DFT results

Crystal & Space group & Case & Method & Result \\
\hline
BaIn₂Se₄ & Fddd & (001) surface, terminated by half a plane of Ba over Se, In₂Se₂, Se, Ba and Se & r2SCAN+rVV10 & average surface energy 0.53 J m⁻²; E − E_VBM of occupied surface states 0.45 eV; average of the principal surface stresses (mean of both faces, tension positive) -0.1 N/m \\
V₂CrGe & P4₂/mmc & (001) surface, terminated by Cr over V₂Ge and, on the other side, terminated by V₂Ge over Cr & r²SCAN & average surface energy 2.42 J m⁻²; average of the principal surface stresses (mean of both faces, tension positive) 1.5 N/m \\
Fe₂CoGa & F4̄3m & (111) surface, terminated by Fe over Ga and, on the other side, terminated by Fe over Co & r²SCAN & average surface energy 2.22 J m⁻²; average of the principal surface stresses (mean of both faces, tension positive) 0.4 N/m \\
AgGaGeSe₄ & I4̄ & (001) surface, terminated by half a plane of Ge over 2 Se & r2SCAN+rVV10 & average surface energy 0.62 J m⁻²; E − E_VBM of occupied surface states 0.15 eV; energy of the lowest unoccupied surface state below the CBM 0.35 eV; average of the principal surface stresses (mean of both faces, tension positive) 0.9 N/m \\
BiInTe₂ & R3m & (011̄2) surface, terminated by Te over Bi, Te and In and, on the other side, terminated by In over Te & r2SCAN+rVV10 & average surface energy 0.40 J m⁻²; average of the principal surface stresses (mean of both faces, tension positive) 0.2 N/m \\
YIr₆Ge₃Si & P6̄m2 & (101̄0) surface, terminated by 2 Ge over Ir and, on the other side, terminated by Ir over 2 Ir & r²SCAN & average surface energy 2.08 J m⁻²; average of the principal surface stresses (mean of both faces, tension positive) 1.5 N/m \\
La₃Ni₃Zn & Cmcm & (001) surface, terminated by La over Ni and, on the other side, terminated by LaNi over La & r²SCAN & average surface energy 0.83 J m⁻²; average of the principal surface stresses (mean of both faces, tension positive) 1.1 N/m \\
HgIn₄Te₂Se & P2/m & (101̄) surface, terminated by half a plane of In over HgTe and, on the other side, terminated by half a plane of In over In and TeSe & r2SCAN+rVV10 & average surface energy 0.47 J m⁻²; average of the principal surface stresses (mean of both faces, tension positive) 0.9 N/m \\
C14 YMg2 & P63/mmc & (0001) surface, ending in 3 Mg over Y and, on the other side, ending in Y over Mg & r²SCAN & average surface energy 1.01 J m⁻²; average of the principal surface stresses (mean of both faces, tension positive) 0.5 N/m \\
Ru₂AlSn & Fm3̄m & (111) surface, terminated by Ru over Al and, on the other side, terminated by Sn over Ru & r²SCAN & average surface energy 2.44 J m⁻²; average of the principal surface stresses (mean of both faces, tension positive) 3.8 N/m \\
CsCl-type ruthenium aluminide & - & (111) surface, terminated by Al over Ru and, on the other side, terminated by Ru over Al & r²SCAN & average surface energy 3.11 J m⁻²; average of the principal surface stresses (mean of both faces, tension positive) 1.8 N/m \\
ZnSnAsP & I212121 & (011) surface, ending in half a plane of As over Zn & r²SCAN & average surface energy 0.82 J m⁻²; energy of the lowest unoccupied surface state below the CBM 0.40 eV; average of the principal surface stresses (mean of both faces, tension positive) 1.6 N/m \\
MgPd₅As & P4/mmm & (001) surface, terminated by As over 2 Pd and, on the other side, terminated by 2 Pd over MgPd & r²SCAN & average surface energy 1.48 J m⁻²; average of the principal surface stresses (mean of both faces, tension positive) 1.4 N/m \\
La₃Pd₅Si & Imma & (101) surface, terminated by La over La₂Pd₂ and, on the other side, terminated by Pd over La & r²SCAN & average surface energy 1.02 J m⁻²; average of the principal surface stresses (mean of both faces, tension positive) 1.0 N/m \\
Fe3Si & Fm-3m & (111) surface, ending in half a plane of Fe over Fe and Fe and, on the other side, ending in half a plane of Fe over Si & r²SCAN & average surface energy 2.37 J m⁻²; average of the principal surface stresses (mean of both faces, tension positive) 1.9 N/m \\
L12 Ni3Sn & Pm-3m & (110) surface, ending in NiSn over 2 Ni and, on the other side, ending in 2 Ni over NiSn & r²SCAN & average surface energy 1.96 J m⁻²; average of the principal surface stresses (mean of both faces, tension positive) 1.1 N/m \\
Gd₆FeBi₂ & P6̄2m & (0001) surface, terminated by Gd₃Fe over Gd₃Bi₂ and, on the other side, terminated by Gd₃Bi₂ over Gd₃Fe & r2SCAN+rVV10 & average surface energy 1.20 J m⁻²; average of the principal surface stresses (mean of both faces, tension positive) 1.1 N/m \\
La₈SnBi₅ & I4̄ & (110) surface, terminated by Bi over La and, on the other side, terminated by La over Bi & r2SCAN+rVV10 & average surface energy 0.95 J m⁻²; average of the principal surface stresses (mean of both faces, tension positive) 0.4 N/m \\
LuCu2O4 & C2/c & (111) surface, ending in O over O and LuO and, on the other side, ending in Cu over O & r²SCAN & average surface energy 1.36 J m⁻²; E − E_VBM of occupied surface states 0.25 eV; average of the principal surface stresses (mean of both faces, tension positive) 1.6 N/m \\
WMo3 & R-3m & (11-20) surface, ending in 2 Mo over WMo and, on the other side, ending in WMo over 2 Mo & r²SCAN & average surface energy 3.15 J m⁻²; average of the principal surface stresses (mean of both faces, tension positive) 3.3 N/m \\
HfZr2Si2 & P4/mbm & (100) surface, ending in Hf over Si and, on the other side, ending in Si over Zr & r²SCAN & average surface energy 2.20 J m⁻²; average of the principal surface stresses (mean of both faces, tension positive) 1.7 N/m \\
Ba₂IrPtIn₄ & Amm2 & (100) surface, terminated by In over BaIr and, on the other side, terminated by In over BaPt & r²SCAN & average surface energy 0.82 J m⁻²; average of the principal surface stresses (mean of both faces, tension positive) 0.6 N/m \\
CePdTl & P6̄2m & (101̄1) surface, terminated by Tl over Ce and, on the other side, terminated by Ce over Tl & r²SCAN & average surface energy 1.03 J m⁻²; average of the principal surface stresses (mean of both faces, tension positive) 0.9 N/m \\
CaNi₁₂B₆ & R3̄m & (112̄0) surface, terminated by 3 Ni over 2 Ni and, on the other side, terminated by CaNi₂B₂ over 3 Ni & r²SCAN & average surface energy 2.34 J m⁻²; average of the principal surface stresses (mean of both faces, tension positive) 1.9 N/m \\